BaMg2Cu (Cmcm), (010) surface by r²SCAN → E_surf 0.6 J m-2
KZnP (P6_3/mmc, no. 194), (11-22) slab by r²SCAN → E_surf 0.6 J m-2
Hf6ON2 (P-31m, no. 162), (2-1-12) slab by r²SCAN → E_surf 2.4 J m-2
Sr2Rh12Sn7 (P-6), (21-31) surface by GGA-PBEsol → E_surf 1.4 J m-2
D019 Ti3In (P63/mmc), (30-31) surface by r²SCAN → E_surf 1.9 J m-2
RhPb2 (I4/mcm), (100) surface by r²SCAN → E_surf 0.6 J m-2
orthorhombic NdCoO3 (Pnma, no. 62), (100) slab, treated as non-magnetic by r²SCAN → E_surf 1.7 J m-2
Y4Ir7Ga6 (Im-3m), (111) surface by r²SCAN → E_surf 1.6 J m-2
Li5ReO5 (C2/m), (010) surface by r²SCAN → E_surf 0.9 J m-2
Na5Ca2 (R-3m, no. 166), (10-17) slab by r²SCAN → E_surf 0.3 J m-2
CuAu-ordered In0.5Ga0.5P, (210) slab by r2SCAN+rVV10 → E_surf 1.1 J m-2
Ti4Ir3 (P-1, no. 2), (01-1) slab by r²SCAN (remark: perhaps lowered by a distortion) → E_surf 2.1 J m-2
SrPd2Bi2 (P2_1/m, no. 11), (013) slab by r2SCAN+rVV10 → E_surf 0.8 J m-2
CdInAsS (R3m, no. 160), (11-20) slab by r²SCAN → E_surf 0.5 J m-2
ScPd4Al3 (R-3m, no. 166), (11-20) slab by r²SCAN → E_surf 1.3 J m-2
Ta3VO8 (Cm, no. 8), (40-1) slab by r²SCAN → E_surf 1.0 J m-2
SrMg2Au4 (I4/mmm, no. 139), (110) slab by r²SCAN → E_surf 0.8 J m-2
B6P (R-3m, no. 166), (01-12) slab by r²SCAN → E_surf 2.7 J m-2
TbTiO3F (C2/m), (201) surface by r²SCAN → E_surf 0.8 J m-2
B2 OsAl, (211) slab by r²SCAN → E_surf 2.7 J m-2
Sc2BiSe (P6_3/mmc, no. 194), (10-10) slab by r²SCAN → E_surf 0.6 J m-2
RuAuBe2 (Fm-3m, no. 225), (210) slab by r2SCAN+rVV10 → E_surf 2.7 J m-2
LiAlSnSe4 (I-4), (112) surface by r2SCAN+rVV10 → E_surf 0.7 J m-2
Pr3Co13B2 (P6/mmm, no. 191), (11-21) slab by r²SCAN → E_surf 1.9 J m-2